Simulation summary

At the r2SCAN+rVV10 level, rhombohedral Ir3Te8 shows a shear modulus of 59 GPa and a Young's modulus of 142 GPa.
According to r2SCAN+rVV10, ZrTe3 (P21/m) has a shear modulus of 19 GPa and a Young's modulus of 48 GPa.
According to r²SCAN, tetragonal RuTa4 (I4/m) has a shear modulus of 82 GPa and a Young's modulus of 221 GPa.
At the r²SCAN level, V3Cr3Si2 (R32) shows a shear modulus of 151 GPa and a Young's modulus of 375 GPa.
At the r²SCAN level, rock-salt ScN (Fm-3m) shows a shear modulus of 169 GPa and a Young's modulus of 401 GPa.
At the r²SCAN level, Heusler AlVFe2 shows a shear modulus of 164 GPa and a Young's modulus of 400 GPa.
According to r2SCAN+rVV10, stannite GaZn2CuSe4 has a shear modulus of 31 GPa and a Young's modulus of 81 GPa.
According to r²SCAN, cubic Nb4Sr3KO12 (Im-3m) has a shear modulus of 99 GPa and a Young's modulus of 251 GPa.
At the r2SCAN+U level, triclinic WFeO4 (P-1) shows a shear modulus of 60 GPa and a Young's modulus of 159 GPa.
According to r2SCAN+rVV10, HfZr2O (C2/c) has a shear modulus of 73 GPa and a Young's modulus of 188 GPa.
According to r2SCAN+rVV10, cubic Sc3AsTe3 (Pm-3m) has a shear modulus of 42 GPa and a Young's modulus of 104 GPa.
At the r²SCAN level, rhombohedral TcAg6F12 (R-3) shows a shear modulus of 10 GPa and a Young's modulus of 28 GPa.
At the r2SCAN+rVV10 level, orthorhombic Bi2Au2Ca3 (Cmmm) shows a shear modulus of 20 GPa and a Young's modulus of 53 GPa.
According to r²SCAN, tetragonal ZnCa4O5 (I4) has a shear modulus of 70 GPa and a Young's modulus of 174 GPa.
According to r²SCAN, tetragonal Pt2TiMg (P4/mmm) has a shear modulus of 85 GPa and a Young's modulus of 216 GPa.
According to r²SCAN, orthorhombic Pt2ScSi (Cmcm) has a shear modulus of 78 GPa and a Young's modulus of 206 GPa.
According to r²SCAN, Cd5SeS4 (I-4) has a shear modulus of 17 GPa and a Young's modulus of 46 GPa.
According to r²SCAN, Ti2P (Pnma) has a shear modulus of 93 GPa and a Young's modulus of 234 GPa.
At the r²SCAN level, cubic BiPtSc (F-43m) shows a shear modulus of 48 GPa and a Young's modulus of 126 GPa.
According to r2SCAN+U, double perovskite TiNiLa2O6 has a shear modulus of 82 GPa and a Young's modulus of 211 GPa.
At the r2SCAN+rVV10 level, orthorhombic Sn3GaCa4 (Pmm2) shows a shear modulus of 30 GPa and a Young's modulus of 73 GPa.
At the r²SCAN level, Al4B6O15 (R3) shows a shear modulus of 80 GPa and a Young's modulus of 195 GPa.
According to r²SCAN, tetragonal In5CdTm2 (P4/mmm) has a shear modulus of 36 GPa and a Young's modulus of 90 GPa.
At the r²SCAN level, Sc2SbTe (R-3m) shows a shear modulus of 40 GPa and a Young's modulus of 101 GPa.
According to r2SCAN+rVV10, tetragonal Nb4TaC4 (I4/m) has a shear modulus of 171 GPa and a Young's modulus of 422 GPa.
According to r²SCAN, cubic Ru4Cu3O12 (Im-3) has a shear modulus of 109 GPa and a Young's modulus of 284 GPa.
At the r²SCAN level, SrCa2Y6O12 (P-6) shows a shear modulus of 66 GPa and a Young's modulus of 168 GPa.
According to r²SCAN, orthorhombic La4O4SeS2 (Amm2) has a shear modulus of 35 GPa and a Young's modulus of 93 GPa.
According to r²SCAN, Ti5Si3B (P63/mcm) has a shear modulus of 121 GPa and a Young's modulus of 291 GPa.
At the r2SCAN+rVV10 level, orthorhombic ZnDyCsTe3 (Cmcm) shows a shear modulus of 15 GPa and a Young's modulus of 37 GPa.
According to r2SCAN+rVV10, cubic ordered In0.75Ga0.25Sb (P-43m) has a shear modulus of 25 GPa and a Young's modulus of 63 GPa.
According to r²SCAN, tetragonal RhZrMg (P4/nmm) has a shear modulus of 55 GPa and a Young's modulus of 137 GPa.